| crystal | space group | method | remark | result |
|---|---|---|---|---|
| MgMn<sub>2</sub>GaO<sub>6</sub> | P1, No. 1 | r2SCAN+U | - | elastic constant C<sub>11</sub> 350 GPa; elastic constant C<sub>12</sub> 157 GPa; elastic constant C<sub>13</sub> 127 GPa; elastic constant C<sub>22</sub> 333 GPa; elastic constant C<sub>23</sub> 117 GPa; elastic constant C<sub>33</sub> 314 GPa |
| TiCo2Al3 | P4/mmm | DFT (r2SCAN) | metallic, and in good metals electrons carry most of the heat | κ<sub>e</sub> (Wiedemann–Franz, 300 K) 52 W/m·K; Pugh's ductility index (B/G) 1.44; P-wave velocity V<sub>P</sub> 7.34 km/s; speed of sound (transverse waves) 4.41 km/s; average sound velocity 4.88 km/s; Debye temperature (Θ<sub>D</sub>) 618 K; κ<sub>min</sub> 1.6 W/m·K |
| AcCoC<sub>2</sub> | Amm2, No. 38 | DFT (r2SCAN) | - | EFG V<sub>zz</sub> (C) 3.28 ×10²¹ V/m²; C quadrupolar asymmetry parameter η<sub>Q</sub> 0.99 |
| La<sub>2</sub>Rh<sub>3</sub>ZnSn<sub>4</sub> | P-4m2, No. 115 | DFT (r2SCAN) | - | perceptual lightness L* 75; redness (a*) 0.00; colour coordinate b* 9; CIELAB chroma C* 9 |
| MgCuAuGa | F-43m, No. 216 | DFT (r2SCAN) | - | elastic constant C<sub>11</sub> 111 GPa; elastic constant C<sub>12</sub> 103 GPa; elastic constant C<sub>44</sub> 48.9 GPa |
| BaSrAu<sub>2</sub>Bi<sub>2</sub> | P-3m1, No. 164 | hybrid DFT (HSE06) | - | calculated band gap including spin-orbit coupling 0.00 eV |
| MoPd7 | I4/mmm | DFT (r2SCAN) | - | closest Mo–Pd contact distance 2.71 angstrom; nearest-neighbour spacing d(Pd–Pd) 2.71 angstrom |
| MnIrTe4 | P2/m | r2SCAN+rVV10 | - | n(Mn 3d) per atom summed over filled states 5.5; occupied Mn 3d band centre relative to E<sub>F</sub> -3.42 eV; n(Ir 5d) per atom summed over filled states 8.1; occupied Ir 5d band centre relative to E<sub>F</sub> -2.88 eV; n(Te 5s) per atom summed over filled states 1.9; occupied Te 5s band centre relative to E<sub>F</sub> -11.56 eV |
| C6H16CoN10O8 | P-1 | r2SCAN+rVV10 | - | bulk modulus K 28 GPa |
| Tl2NiPtO6 | C2/m | r2SCAN+U | - | net magnetic moment μ 0.00 μB/atom |
| TlPdF3 | Pm-3m | hybrid DFT (HSE06) | - | calculated minimum direct band gap 3.59 eV |
| Li<sub>2</sub>NbO<sub>3</sub> | Immm, No. 71 | DFT (r2SCAN) | - | closest Nb–O contact distance 2.00 angstrom |
| Y<sub>2</sub>BiTeO<sub>8</sub> | Cmmm, No. 65 | DFT (r2SCAN) | - | EFG V<sub>zz</sub> (Y) -4.38 ×10²¹ V/m²; Y quadrupolar asymmetry parameter η<sub>Q</sub> 0.34; EFG V<sub>zz</sub> (Bi) -46.9 ×10²¹ V/m²; Bi quadrupolar asymmetry parameter η<sub>Q</sub> 0.75; Bi NQCC (absolute value) 479 MHz; highest nuclear quadrupole resonance frequency of bismuth 76.1 MHz |
| SrIn3Al | I4mm | DFT (r2SCAN) | - | avg. Bader charge (Sr) 1.41 e; avg. Bader charge (In) -0.62 e; avg. Bader charge (Al) 0.44 e |
| RbZnInAs<sub>2</sub> | C2/m, No. 12 | r2SCAN+rVV10 | - | Zn NQCC (absolute value) 11.8 MHz; highest nuclear quadrupole resonance frequency of zinc 3.37 MHz; EFG V<sub>zz</sub> (In) 15.2 ×10²¹ V/m²; In quadrupolar asymmetry parameter η<sub>Q</sub> 0.11; In NQCC (absolute value) 284 MHz; highest nuclear quadrupole resonance frequency of indium 47.2 MHz |
| ScCrTeO<sub>6</sub> | P-31c, No. 163 | r2SCAN+U | - | energy separation to the next valence band of the same spin 0.00 eV |
| Ra<sub>2</sub>HfSnO<sub>6</sub> | Fm-3m, No. 225 | DFT (r2SCAN) | - | ΔE(VB1–VB2) 0.00 eV |
| C<sub>16</sub>H<sub>32</sub>N<sub>8</sub>O<sub>4</sub>PtS<sub>4</sub> | P-1, No. 2 | r2SCAN+rVV10 | - | n(N 2p) per atom summed over filled states 3.5; band center ε_2p − E<sub>VBM</sub> of occupied N states -6.24 eV; n(H 1s) per atom summed over filled states 0.6; band center ε_1s − E<sub>VBM</sub> of occupied H states -6.59 eV; n(Pt 5d) per atom summed over filled states 8.8; band center ε_5d − E<sub>VBM</sub> of occupied Pt states -2.73 eV |
| V8Cr2Co | C2/m | DFT (r2SCAN) | - | density of states at the Fermi energy 0.83 per eV per atom |
| Zn<sub>2</sub>MnAl<sub>3</sub>S<sub>8</sub> | R-3m, No. 166 | DFT (r2SCAN) | - | d ln M/d ln V 0.39; inverse volume compressibility 91.8 GPa |
| NaCaPaO4 | Imma | DFT (r2SCAN) | - | hole effective mass along the c axis 2.2 mₑ; effective hole mass parallel to a 6.3 mₑ; b-axis hole mass m<sub>h</sub>,b 6.9 mₑ |
| HfZn3 | R-3m | DFT (r2SCAN) | - | density of states at the Fermi energy including spin-orbit interaction 0.38 per eV per atom; binding energy per atom relative to free atoms (SOC included) 2.83 eV per atom |
| Gd<sub>2</sub>Cu(SeO<sub>3</sub>)<sub>4</sub> | P2<sub>1</sub>/c, No. 14 | r2SCAN+U | - | J<sub>s</sub> 0.54 T |
| SrAlP | Pnma, No. 62 | DFT (r2SCAN) | - | elastic constant C<sub>44</sub> 36.9 GPa; elastic constant C<sub>55</sub> 42.5 GPa; elastic constant C<sub>66</sub> 42.7 GPa |